r²SCAN run on SrCrO4 (P21/c) finished: E_form = -2.55 eV per atom; vs measured: formation enthalpy -1435 kJ/mol (monoclinic)